## GeMg$_{2}$Sc in P4/mmm
DFT-r2SCAN results
d$_{NN}$(Mg–Mg): 2.95 angstrom
minimum scandium–germanium bond distance d$_{min}$: 2.95 angstrom

## BaGdLiS$_{3}$ in Cmcm
DFT-HSE06 results
theoretical bandgap energy: 2.77 eV